1. LaH2 (space group Pnma, No. 62): PBE net magnetic moment 0.00 μB/atom
2. Cs4Pd2Sn9 (space group P4, No. 75): PBE net magnetic moment 0.00 μB/atom
3. LiMg3(PO4)(P2O7) (space group Pnma, No. 62): r2SCAN net magnetic moment 0.00 μB/atom
4. zircon-type NdVO4: r²SCANh (remark: 4f moments left out) net magnetic moment 0.00 μB/atom
5. MoCo2B4 (space group Immm, No. 71): PBE net magnetic moment 0.00 μB/atom
6. Cs2KYBr6 (space group Fm-3m, No. 225): r²SCAN0 net magnetic moment 0.00 μB/atom
7. Mn6PtGa (space group P-6m2, No. 187): r2SCAN net magnetic moment 0.97 μB/atom
8. VF3 (space group I4_132, No. 214): r²SCAN+U net magnetic moment 0.50 μB/atom
9. BaRhSi (space group P213): r²SCAN+rVV10 net magnetic moment 0.00 μB/atom
10. Co3Ga (space group P6_3/mmc, No. 194): r2SCAN net magnetic moment 1.25 μB/atom
11. KFeSiO4 (space group F-43m, No. 216): r²SCAN+U+rVV10 net magnetic moment 0.00 μB/atom
12. MnNbI4 (space group P2/m): r²SCAN+U+rVV10 net magnetic moment 0.00 μB/atom
13. RbKFe2O4 (space group C2221): r2SCAN net magnetic moment 0.00 μB/atom
14. LiNiBi (space group F-43m, No. 216): r2SCAN net magnetic moment 0.00 μB/atom
15. NiRuSbO6 (space group P4_2nm, No. 102): r²SCAN+U net magnetic moment 0.11 μB/atom
16. ScMnCo4Al2 (space group I41/amd): r2SCAN net magnetic moment 0.00 μB/atom
17. LiNiFeO3 (space group P3m1, No. 156): r2SCAN net magnetic moment 0.00 μB/atom
18. In6IrO12 (space group R-3): r2SCAN net magnetic moment 0.00 μB/atom
19. Cs2Co2O5 (space group P6_3, No. 173): r2SCAN net magnetic moment 0.00 μB/atom
20. chalcopyrite LiGaSe2: HSEsol net magnetic moment 0.00 μB/atom
21. Li2CaZrF8 (space group I-4, No. 82): HSE06 net magnetic moment 0.00 μB/atom
22. ZrNb2B2 (space group P4/mbm, No. 127): r2SCAN net magnetic moment 0.00 μB/atom
23. MgZnSe2 (space group Pmc21): r2SCAN net magnetic moment 0.00 μB/atom
24. CsMn4AsN2 (space group P4/mmm, No. 123): r2SCAN net magnetic moment 0.00 μB/atom